DFT (PBEsol) run on rhombohedral rubidium germanium triiodide, (10-10) in-plane biaxial strain of -3% finished: c lattice constant = 9.792 Å, mass density = 4.719 g/cc, strain perpendicular to the (10-10) plane = 2.529 %